First-principles data

vdW-DF-C09 run on TiPtTe4 [P2/m] finished: density of states within about 0.2 eV of the Fermi level = 0.575 states/eV per atom, largest spin moment on one atom = 0.000 μB
PBE+rVV10L run on VTaSe4 [P-6m2], +1.6% biaxial strain in the (0001) plane, other dimensions held finished: density of states within about 0.2 eV of the Fermi level = 0.653 states/eV per atom, spin polarisation near the Fermi level = -25.12 %, largest spin moment on one atom = 0.906 μB
AM05+U run on ErGa3 [Pm-3m], at 5 GPa finished: density of states within about 0.2 eV of the Fermi level = 0.407 states/eV per atom, mean Fermi velocity = 7.134 10⁵ m/s, spin polarisation near the Fermi level = -11.39 %, largest spin moment on one atom = 2.969 μB
revPBE run on WC-type NbN [P-6m2] finished: density of states within about 0.2 eV of the Fermi level = 0.110 states/eV per atom
DFT (PBEsol) run on NbMoRu2 [P4/mmm], -0.75% biaxial strain in the (100) plane finished: density of states within about 0.2 eV of the Fermi level = 1.082 states/eV per atom, energy relative to the unstrained cell = 2.769 meV/atom, mean in-plane stress, positive in tension = -3.630 GPa
rev-vdW-DF2 run on ZrCl3 [P63/mcm], (0001) plane strained biaxially by -0.8% (remark: doubtful: the k-points may have missed a band edge, or a crossing of bands) finished: density of states within about 0.2 eV of the Fermi level = 0.265 states/eV per atom
DFT (PBEsol) run on MnP-type FeP [Pnma], shear strain of +1.5% between the [100] and [001] directions finished: density of states within about 0.2 eV of the Fermi level = 0.286 states/eV per atom, largest spin moment on one atom = 0.580 μB, energy relative to the unstrained cell = 1.241 meV/atom, shear stress = 2.414 GPa [lab value: unstrained FeP (MnP type, Pnma): ordered moment 0.41 μB (for Fe, double-helix order)]
DFT (PBEsol) run on CoGe [P63/mmc] finished: density of states within about 0.2 eV of the Fermi level = 0.542 states/eV per atom, mean Fermi velocity = 5.097 10⁵ m/s
SCAN run on AuZn4Al5 [Cm] finished: density of states within about 0.2 eV of the Fermi level = 0.313 states/eV per atom
DFT-LDA run on Mg2Ni3Ga [R-3m], uniaxial [1-100] strain of +4.5%, laterally clamped finished: density of states within about 0.2 eV of the Fermi level = 0.468 states/eV per atom, energy relative to the unstrained cell = 18.16 meV/atom, uniaxial stress, positive in tension = 9.421 GPa
DFT (PBEsol) run on face-centered cubic Na finished: density of states within about 0.2 eV of the Fermi level = 0.461 states/eV per atom, mean Fermi velocity = 10.61 10⁵ m/s, Drude plasma energy (mean over directions) = 6.031 eV, resistivity times mean free path, ρλ (mean over directions) = 13.97 10⁻¹⁶ Ω m², energy relative to the bcc structure = 2.02 meV/atom [lab value: Na (Im-3m): plasma energy 5.91 eV (from optical plasma edge, core polarisation neglected)]
DFT (PBE) run on PdNi3Si4 [Pm], (100) plane strained biaxially by +1% finished: density of states within about 0.2 eV of the Fermi level = 0.324 states/eV per atom, mean in-plane stress, positive in tension = 1.878 GPa